Simulation summary

## tetragonal hafnium(IV) silicate (I41/amd), Y(Hf)-F(O) pair, charge +1, spin 1/2, about Cs symmetry, nucleus: Hf with 8 O at 2.04 to 2.27 Å, 2.27 Å from the atom with the most spin
HSE06 results
remark: the isotropic part lacks core polarization
principal ¹⁷⁷Hf hyperfine value (smallest in size): -9.39 MHz
principal ¹⁷⁷Hf hyperfine value (middle in size): -9.79 MHz
principal ¹⁷⁷Hf hyperfine value (largest in size): -11.2 MHz

## gaseous GeH2(OMe2), name: (dimethyl ether)dihydridogermanium
G0W0@ωB97X-D3(BJ)//ωB97X-D3(BJ) results
binding energy of occupied level 1 (counted from the highest, with levels of like energy grouped): 8.1 eV
binding energy of occupied level 2 (counted from the highest, with levels of like energy grouped): 10.5 eV
binding energy of occupied level 3 (counted from the highest, with levels of like energy grouped): 11.8 eV
binding energy of occupied level 4 (counted from the highest, with levels of like energy grouped): 13.4 eV
binding energy of occupied level 5 (counted from the highest, with levels of like energy grouped): 14.6 eV
binding energy of occupied level 6 (counted from the highest, with levels of like energy grouped): 15.2 eV

## W(110), with half a layer of O in threefold hollows (2×1), O atom (in O2Ru; bonded to Ru, and to 2 W of the surface) of reacted RuO4 (split into O2Ru (on W) and 2 × O (on W)), coverage 0.88 per nm²
r²SCAN ΔSCF on r²SCAN+rVV10 geometries results
remark: not checked against measurements; other products may be lower
core-level O 1s binding-energy shift (relative to O bonded to Ru in gaseous RuO4, after adding the adsorbate-free surface's work function): -4.25 eV
initial-state part of the O 1s shift (relative to O bonded to Ru in gaseous RuO4, after adding the adsorbate-free surface's work function): -1.28 eV
final-state (screening) part of the O 1s shift (relative to O bonded to Ru in gaseous RuO4, after adding the adsorbate-free surface's work function): -2.97 eV

## WCl5 on GaN(0001) where each top Ga atom carries either NH2 (three in four) or NH3 (one in four), intact molecule, surface coverage 0.95 nm^-2
rev-vdW-DF2//r²SCAN+rVV10 results
remark: not checked against measurements; the slab has an unscreened polarization field; a bond of the surface opens
adsorption energy (negative if bound): -0.76 eV

## an extra H atom in amorphous Ru72B28, in one cell, at the highest saddle of the easiest endless path, with nearby atoms Ru 1.69, Ru 1.70, Ru 1.78 Å away, without zero-point energy
RPBE on rescaled r²SCAN geometries results
remark: the same calculation in r2SCAN missed its lab check on diffusion barriers; for H in metallic glasses such barriers are mostly above the measured ones; a learned potential made the glass
activation energy of permeation (per atom, from H2 gas): 0.83 eV
activation energy of diffusion: 0.76 eV

## cubic scandium(III) nitride (Fm-3m), brittle cleavage parallel to the (211) crystallographic plane, stepped fracture surface, lateral cell size 6.36 Å by 7.79 Å
r²SCAN+rVV10 on r²SCAN geometries results
remark: not checked against measurements; may depend on the slab's thickness
relaxed work of separation (both faces together, for the lowest structure found in r2SCAN): 6.14 J/m²

## cubic platinum dialuminide (Fm-3m), off-center substitutional O at the Pt site
r2SCAN results
remark: not checked against measurements; a lower pair with a displaced host atom isn't counted
formation energy relative to that of O's most stable site (extreme Pt-rich limit, where a native defect costs no energy): 0.49 eV

## interstitial H in amorphous In-Ga-Zn oxide (In:Ga:Zn = 5:1:3), 168-atom sample no. 5, Fermi level at the conduction band minimum, against ½H2
DD-PBE0 results
remark: a learned potential made the glass; not checked against measurements; includes a lasting rearrangement of the glass
formation energy at the most stable site (charge -1, as a hydroxyl beside two trapped electrons): 0.05 eV